Q: What does r2SCAN+rVV10 give for NaAgSe (space group P4/nmm)?
A: The average electron effective mass is 0.13 m_e.

Task: estimate the r²SCAN result for Na$_{2}$TiSi$_{4}$O$_{11}$ (space group I4, No. 79).
Answer: electronic part of the relative permittivity (ε$_{el}$) 2.70, frequency of the softest optical mode at the Brillouin-zone center 91 1/cm, highest zone-centre phonon wavenumber with the longitudinal-optical (LO) correction 1176 1/cm and mean wavenumber of the polar vibrational modes 225 1/cm

Q: What does PBE, for the best-conducting or the mean polarisation give for Y$_{2}$Sb$_{2}$TeI (space group P4/nmm, No. 129) (wavelength: 633, thickness: 10)?
A: The lowest plasmon energy for the most conductive or the average polarisation is 14.68 eV.

Task: estimate the r²SCAN result for lithium tetrahydridoberyllate (space group Pc, No. 7).
Answer: ΔH$_{f}$ -0.32 eV/atom

Task: estimate the r2SCAN with spin-orbit coupling, by independent particles and with the shift to HSE06's gap, at 589 nm result for Sb4O5 (space group Imm2) (gap: HSE06, wavelength: 589, thickness: 500).
Answer: SOC-included sub-direct-gap refractive index at 589 nm 2.30 and birefringence at 589 nm (if below the direct band gap, with SOC) 0.008

Task: estimate the r2SCAN+rVV10 result for RbLiCu2Cl4 (space group I222).
Answer: maximum Brillouin figure of merit n⁷p²/(ρv) 634.6 10⁻⁹ m² s/kg, pressure coefficient of the mean refractive index 46.98 10⁻³ per GPa, max. stress optical coefficient (SOC) 51.7 per TPa and maximum M$_{2}$ (longitudinal acoustic mode) 55.17 10⁻¹⁵ s³/kg

Q: What does r2SCAN+rVV10 give for Na$_{2}$FeGaTe$_{4}$ (space group I-42m, No. 121)?
A: The computed energy band gap is 0.82 eV.

Task: estimate the LDA result for Ti$_{2}$B$_{2}$C (space group R-3m, No. 166).
Answer: volume per atom 8.8 Å3/atom

Task: estimate the HSE06 result for Sr$_{2}$(CO$_{3}$)(SeO$_{3}$) (space group Pm, No. 6).
Answer: computed energy band gap 5.83 eV

Q: What does r²SCAN give for Pd2Be (space group I4/mmm)?
A: The net transport spin polarization along the majority-spin direction is 0.0 %, the smallest principal plasma frequency is 6.62 eV, the largest principal value of the plasma frequency tensor is 7.41 eV, the product of bulk resistivity and electron mean free path is 9.1 10⁻¹⁶ Ω m², the ρλ along the best axis is 8.7 10⁻¹⁶ Ω m² and the product of bulk resistivity and mean free path along the least favourable axis is 10.0 10⁻¹⁶ Ω m².

Task: estimate the r²SCAN result for MnFeN$_{2}$ (space group P4/mmm, No. 123).
Answer: ΔH$_{f}$ -0.24 eV/atom

Task: estimate the r²SCAN result for Mg$_{4}$ScO$_{4}$N (space group Pmmn, No. 59).
Answer: computed energy band gap 2.30 eV

Q: What does r2SCAN, of the electrons alone, at long wavelengths give for Tl$_{2}$CdTe$_{2}$ (space group Cmc2$_{1}$, No. 36)?
A: The refractive index anisotropy (Δn) is 0.188 and the refraction index is 3.270.

Task: estimate the r²SCAN result for AgLaO$_{2}$ (space group R-3m, No. 166).
Answer: ρ 5.95 g/cm^3, formation energy with respect to competing phases 23 meV/atom and E$_{coh}$ 5.49 eV/atom

Task: estimate the r²SCAN result for TaS2 (space group P63/mmc).
Answer: computed energy band gap 0.00 eV

Q: What does r²SCAN give for RuSb2Te (space group P21/c)?
A: The volume per atom is 25.5 Å3/atom.